DFT results

[PET-OMat-S (machine-learned potential)] intermetallic RuRhGa2 (#123): bulk elastic modulus = 189 GPa
[MACE-MPA-0 (machine-learned potential)] Mg3STe2 (#119): bulk elastic modulus = 42 GPa
[SevenNet-0 (machine-learned potential)] HfSiC2 (#186): bulk elastic modulus = 191 GPa
[DFT-PBEsol] strontium silicide SrSi2 (#166): bulk elastic modulus = 60 GPa [experimental value: SrSi2 (SrSi2 type, P4332): bulk modulus 50.3 GPa]
[DFT-PBEsol] pyrite-type PtSb2 (#205): bulk elastic modulus = 121 GPa
[DFT-PBEsol] In3PAs2 (Imm2): bulk elastic modulus = 59 GPa
[DFT-PBE] ordered Ge0.9Sn0.1 (#160): bulk elastic modulus = 55 GPa
[PET-MAD-S 1.6 (machine-learned potential)] zirconium molybdenum nitride ZrMoN2 (#12): bulk elastic modulus = 247 GPa
[PET-OMat-S (machine-learned potential)] intermetallic CoPdNi2 (#25): bulk elastic modulus = 178 GPa
[DFT-PBEsol] CaMgZn4As4 (P2/m): bulk elastic modulus = 66 GPa
[PET-OMat-S (machine-learned potential)] NbSiC2 (P63mc): bulk elastic modulus = 184 GPa
[SevenNet-0 (machine-learned potential)] ordered In0.5Al1.5O3 (#146): bulk elastic modulus = 194 GPa
[PBE+D3(BJ)] Ga4TeSeS2 (#156): bulk elastic modulus = 31 GPa
[DFT-PBE] Sn4SeTe3 (P4/mmm): bulk elastic modulus = 43 GPa
[PET-OMAD-S (machine-learned potential)] Ga3PAsSb (#156): bulk elastic modulus = 62 GPa
[MACE-MPA-0 (machine-learned potential)] indium oxide In3O4 (#227): bulk elastic modulus = 110 GPa